Pb3SnS4 (010) (C2/m, #12), 6.2 Å thick film by PBEsol => E_surf 0.6 J/m2
Zr6MoRh (I4/mmm), (100) surface, 4.6 Å film by HSE06 (remark: doubtful: it includes the strain energy of another functional's geometry) => E_surf 1.6 J/m2
Pd2P (111) (Fm-3m, #225), 16.3 Å thick film by HSE06 (remark: doubtful: it includes the strain energy of another functional's geometry) => E_surf 0.6 J/m2
Y4Ir2Pd (10-11) (R-3m, #166), 4.1 Å thick film by PET-OMat-S (machine-learned potential) => E_surf 1.0 J/m2
L21 ScAu2Al (110), 9.2 Å thick film by PBEsol => E_surf 1.3 J/m2
Rb2TaF2Br4 (C2/m), (110) surface, 11.9 Å film by PET-MAD-S 1.6 (machine-learned potential) => E_surf 0.1 J/m2
CoCuInBi (010) (Pmc21, #26), 11.0 Å thick film by HSE06 (remark: doubtful: it includes the strain energy of another functional's geometry) => E_surf 0.4 J/m2
MgSc2N (10-10) (P63/mmc, #194), 5.5 Å thick film by HSE06 (remark: doubtful: it includes the strain energy of another functional's geometry) => E_surf 1.3 J/m2
ordered Mg0.5Zn0.5Se (010) (Pmc21, #26), 7.1 Å thick film by HSE06 => E_surf 0.4 J/m2
BeZn2Se2Te (11-20) (P3m1, #156), 6.0 Å thick film by r2SCAN => E_surf 0.4 J/m2
Na2InGaSe4 (I-4), (100) surface, 16.8 Å film by r2SCAN+D3(BJ)-ATM+SOC (remark: doubtful: it includes the strain energy of another functional's geometry) => E_surf 0.5 J/m2
rutile-type silica (101), 9.0 Å thick film by BKS (force field) => E_surf 3.7 J/m2 [experiment: SiO2 (amorphous): mean surface energy 0.26 J/m² (296 K, total surface energy, anhydrous, heat of solution)]
LaPt2Zn4 (100) (P42/mnm, #136), 11.3 Å thick film by HSE06 (remark: doubtful: it includes the strain energy of another functional's geometry) => E_surf 1.5 J/m2
Sr2CaMg3 (P4/mmm), (110) surface, 11.5 Å film by HSE06 (remark: doubtful: it includes the strain energy of another functional's geometry) => E_surf 0.5 J/m2
Li2BrI (I-42d), (110) surface, 10.7 Å film by r2SCAN+D4 (remark: doubtful: it includes the strain energy of another functional's geometry) => E_surf 0.2 J/m2
BaAg2GaSn (P4/nmm), (100) surface, 9.5 Å film by HSE06 (remark: doubtful: it includes the strain energy of another functional's geometry) => E_surf 0.6 J/m2
MgSc3In (Cmcm), (001) surface, 4.6 Å film by vdW-DF-cx (remark: doubtful: it includes the strain energy of another functional's geometry) => E_surf 1.4 J/m2
FeIr2Ni (100) (I-4m2, #119), 7.3 Å thick film by PBEsol => E_surf 2.9 J/m2
TaRh2 (001) (I41/amd, #141), 17.9 Å thick film by PET-OMat-S (machine-learned potential) => E_surf 2.6 J/m2
KNaPH (11-20) (P3m1, #156), 9.9 Å thick film by HSE06 => E_surf 0.4 J/m2
TaNb2O6 (001) (P42/mnm, #136), 13.1 Å thick film by HSE06 (remark: doubtful: it includes the strain energy of another functional's geometry) => E_surf 1.2 J/m2
Sc4TiN5 (110) (I4/mmm, #139), 8.8 Å thick film by HSE06 (remark: doubtful: it includes the strain energy of another functional's geometry) => E_surf 1.3 J/m2
Hf2Pt3Pd (110) (P4mm, #99), 7.2 Å thick film by HSE12s (remark: doubtful: it includes the strain energy of another functional's geometry) => E_surf 1.5 J/m2
HfTi3As2P2 (11-20) (P3m1, #156), 8.9 Å thick film by r2SCAN+rVV10+SOC (remark: doubtful: it includes the strain energy of another functional's geometry) => E_surf 2.0 J/m2